DFT results

We ran DFT (PBE) on tetragonal Mg3Sn2O5 (I4/mmm) and found that its average electron effective mass is 0.30 m₀.